RuSi (Pm-3m), dissolved Na, rich limits set by the pure elements or spontaneous vacancies, ignoring other compounds | optB86b-vdW on r2SCAN geometries (remark: the same calculation in r2SCAN missed its lab check; this route is in doubt) | Q (V_Ru mechanism, equilibrium, Ru-rich, from the most stable site): 7.11 eV | activation energy for Ru-vacancy-mediated diffusion at equilibrium under Si-rich conditions, referenced to the most stable site: 5.31 eV